Computed values

We ran r2SCAN on r2SCAN+rVV10 geometries on intact adsorbed AlCl3 on hydroxylated m-ZrO2(-111) at a bridging OH coverage of 4.5 nm⁻² (θ = 0.75 nm⁻²) (remark: a bond of the surface opens) and found that its adsorbate-induced VL shift vs. the surface before adsorption is 1.13 eV.
We ran binary-encounter-Bethe (BEB) theory on G0W0 levels//ωB97X-D3(BJ) on gaseous ScEt2(NH2) (name: amidodiethylscandium) (remark: not checked against measurements) and found that its Maxwellian electron-impact ionization rate coefficient at T_e = 2 eV is 1e-15 m³/s, its Maxwellian electron-impact ionization rate coefficient at T_e = 3 eV is 6.3e-15 m³/s, its Maxwellian electron-impact ionization rate coefficient at T_e = 5 eV is 3.4e-14 m³/s and its Maxwellian electron-impact ionization rate coefficient at T_e = 10 eV is 1.5e-13 m³/s.
We ran HSE06 hybrid DFT on a Ga-site vacancy adjacent to a Hf dopant on a Ga site in β-gallia (C2/m, monoclinic) (4-fold O-coordinated Ga site (mean distance 1.84 Å) and 4-fold O-coordinated Ga site (mean distance 1.84 Å), total magnetic moment 1 μB for q = -1 and 0 μB for q = -2, metastable configuration for q = -1) (remark: it has rearranged away from the named sites; one charge is never the lowest (negative U)) and found that its charge-state transition level (−/2−) referenced to the VBM is 1.49 eV and its charge-state transition level (−/2−) under the CBM is 2.72 eV.
We ran HSE06 on r2SCAN geometries on an O atom (bonded to 4 In; 2.75 Å from the defect) at an O vacancy with one H 3.9 Å away (charge +1; as H on metal; the missing O was bonded to 1 In and 3 Zn; the metals nearest to the vacant site are Zn at 2.0 Å, Zn at 2.1 Å, Zn at 2.4 Å, In at 2.5 Å and In at 3.0 Å) in amorphous In-Ga-Zn oxide (In:Ga:Zn = 3:1:1) (remark: such values missed their lab check; a learned potential made the glass; the sign means little, as η is near 1) and found that its ¹⁷O C_Q is 1.55 MHz.
When Ru_2 on clean Ge(100)-p(2×2) with buckled dimers (energetically lowest form found, including reactive binding to the surface) is calculated with DFT (PBEsol) (remark: the same calculation in r2SCAN+rVV10 missed its lab check; an atom lies within the surface; the lowest form lies wholly beneath the top layer; it reacts with the surface, and a lower structure may well be missing), the binding energy per atom relative to isolated adatoms (positive = bound) is -0.67 eV, the energy per metal atom referenced to the bulk phase of the metal is 0.69 eV and the average binding energy per atom of the supported cluster, free-atom reference (positive = bound) is 7.08 eV.
We ran r2SCAN ΔSCF on r2SCAN+rVV10 geometries on a Ga atom (in C2H5Ga; bonded to C, and to 3 O of the surface) of the adsorbed product of the step O-H* + O-GaEt2* → (O)2GaEt* + C2H6 (earlier: GaEt3 binds at O-H and loses Et as C2H6) on hydroxyl-covered (0001) face of alpha-Al2O3 bearing 15.3 bridged OH groups per square nanometre (θ = 0.73 nm⁻²) (remark: not checked against measurements; the product may have lower forms) and found that its Ga 2p3/2 chemical shift relative to Ga bonded to 3 C in gaseous triethylgallium is -1.77 eV, its initial-state part of the Ga 2p3/2 shift (relative to Ga bonded to 3 C in gaseous GaEt3) is -1.37 eV and its final-state (screening) part of the Ga 2p3/2 shift (relative to Ga bonded to 3 C in gaseous GaEt3) is -0.40 eV.
We ran binary-encounter-Bethe (BEB) theory on G0W0 levels//ωB97X-D3(BJ) on gaseous CaBr2 (name: calcium dibromide) (remark: not checked against measurements) and found that its Maxwellian electron-impact ionization rate coefficient at T_e = 2 eV is 6.4e-16 m³/s, its Maxwellian electron-impact ionization rate coefficient at T_e = 3 eV is 4.8e-15 m³/s, its Maxwellian electron-impact ionization rate coefficient at T_e = 5 eV is 2.7e-14 m³/s and its Maxwellian electron-impact ionization rate coefficient at T_e = 10 eV is 1.2e-13 m³/s.
When one Ir atom adsorbed on a monolayer of h-BN is calculated with HSE06+D3(BJ)//r2SCAN+rVV10 (remark: the same calculation in r2SCAN+rVV10 missed its lab check on metal adatoms; functionals disagree on its spin), the adatom adsorption energy, E_ads = E(slab+atom) − E(slab) − E(atom) is -0.780 eV.
When a B dopant on a Ga site adjacent to an As dopant on a N site in α-gallium(III) nitride (charge +4, C1 symmetry, local vibrational mode: the 3rd highest of 5 found about its light atoms, mostly of atoms other than the defect's B) is calculated with RPBE at r2SCAN's lattice (remark: further local modes may be missing; may lie within the host's longitudinal optical band), the harmonic vibrational frequency is 737 cm⁻¹.
When an O atom (bonded to 3 Ga; 2.57 Å from the defect) at an O vacancy holding one H (charge +1; as H on metal; the missing O was bonded to 3 Ga; nearest metals Ga at 1.8 Å, Ga at 2.0 Å, Ga at 2.1 Å, Ga at 3.1 Å and Ga at 3.6 Å) in amorphous In-Ga oxide (In:Ga = 1:5) is calculated with LAK on r2SCAN geometries (remark: such values missed their lab check; a learned potential made the glass), the ¹⁷O C_Q is 4.55 MHz.
When the transition state of the gas-phase ligand exchange Ni(EtCp)2 + Al(CH3)3 → Ni(EtCp)(CH3) + Al(EtCp)(CH3)2 (elementary step 1/2, S = 1 spin surface) is calculated with ωB97X-D3(BJ), the r_Al–C (bond formed during the reaction) is 2.45 angstrom and the MBO of the Al–C bond that forms in the reaction is 0.34.
We ran r2SCAN+rVV10 on substitutional Gd_Zr defect at the (100) 180° domain wall of Pca2_1 ZrO2 (tetragonal motif maintained across the boundary, polar layers not offset, defect with charge -1 at (0, 0, 0) in the paraelectric parent cell, 51 Å² of boundary per defect, boundary motion via O ions shifting inside their own cation tetrahedra) (remark: not checked against measurements; the fixed cell favours places midway through a step; depends on the cell's width; uncorrected for its images' field, which can attract the wall) and found that its activation energy of the single wall step that crosses the defect, taken in the easier direction is 0.007 eV, its E_b (wall step through the defect, harder direction) is 0.007 eV, its overall barrier to wall passage through the defect, lower-barrier direction is 0.252 eV and its overall DW propagation barrier across the defect site (harder direction) is 0.257 eV.